Computed values

| crystal | system | functional | remark | result |
|---|---|---|---|---|
| the CsCl-type NiAl(110) / about 10 Å of melt-quenched TaN / CsCl-type NiAl(110) junction | the lowest in energy of 3 small samples, listed from the bottom up, close-packed rows parallel | r2SCAN + Landauer transport | this method missed its lab check on sharp joins of pure metals; a learned potential made the glass | RA product 3.60 fΩ m²; mean electron reflection probability 78.8 %; G/A (Landauer) 0.2190 ×10¹⁵ S/m² |
| fcc Cu(111) / 3 atomic planes of N-terminated rock-salt TiN(111) / hcp Ru(0001) junction | films in order from the bottom, supercell of 13/9/12 surface cells, strained ≤ 2.5% to match, close-packed rows of each film at 14° then 30° to those of the film below | LAK + Landauer transport | the same calculation in r2SCAN missed its lab check on sharp joins of pure metals; an idealized interface | RA product 5.97 fΩ m²; average electron reflection coefficient, incident from the bottom Cu 86.6 %; ⟨R⟩ for electrons impinging from the top Ru lead 91.4 %; G/A (Landauer) 0.1491 ×10¹⁵ S/m² |
| pair of cubic L1_2 Al3Sc(111) leads joined through 8.1 × 10¹⁴ atoms cm⁻² of chlorine | bottom to top, close-packed rows parallel, leads twinned | LAK + Landauer transport | the same calculation in r2SCAN missed its lab check on sharp joins of pure metals; an idealized interface; a lower structure may exist | RA product 20.8 fΩ m²; mean electron reflection probability 91.8 %; G/A (Landauer) 0.04415 ×10¹⁵ S/m² |
| Σ3 (110)‖(114)[1-10] asymmetric tilt grain boundary in CsCl-type IrAl | - | PBEsol + Landauer transport | the same calculation in r2SCAN missed its lab check on pure metals' clean boundaries | RA product 9.33 fΩ m²; average electron reflection coefficient, incident from the (110) grain 75.0 %; average electron reflection coefficient, incident from the (114) grain 75.7 %; G/A (Landauer) 0.08079 ×10¹⁵ S/m² |